Simulation summary

compound	case	functional	remark	shift of the vacuum level from the unmodified surface (against the potential deep in the slab) [eV]
diamond(100)-(2×1), with one H on each dimer atom, after replacing 15.8 H per nm² by F	1.01 nm² cell	RPBE//r2SCAN+rVV10	r2SCAN+rVV10 missed its lab check on level shifts	3.96
a rearranged form of α-cristobalite SiO2(101) with NH2, after adsorbing 2.5 HCl per nm²	1.63 nm² cell	RPBE//r2SCAN+rVV10	the surface is metastable, as it has a lower form	1.30
4H-SiC(0001̄) surface with every top-layer C capped by one H, after 1.0 H per nm² are exchanged for Br	0.98 nm² cell	RPBE//r2SCAN+rVV10	on the hexagonally stacked one of this polytype's two terraces; r2SCAN+rVV10 missed its lab check on level shifts	0.45
clean Si₀.₅Ge₀.₅(100)-p(2×2) with asymmetric dimers after uptake of 6.5 HF/nm²	1.23 nm² cell	r2SCAN+rVV10	a rebuilt layer, which a real surface needn't reach; one random arrangement of the alloy; this method missed its lab check on level shifts	0.53
initially bare GaN(10-10), after adsorbing 9.1 HBr per nm²	0.99 nm² cell	r2SCAN+rVV10	a rebuilt layer, which a real surface needn't reach	1.78